DFT results

| Compound | System | Method | Remark | Vacuum level at the polarization's positive face minus that at its negative face [eV] |
|---|---|---|---|---|
| freestanding (111)-oriented HfO2 thin film 5 cation layers thick, cut from the ferroelectric orthorhombic Pca2_1 phase | polar axis c, with 1 × (F⁻ added on the positive face and H⁺ added on the negative face) per 45 Å² cell | PBEsol on r2SCAN+rVV10 geometries | not checked against measurements; sensitive to the arrangement of H | 1.36 |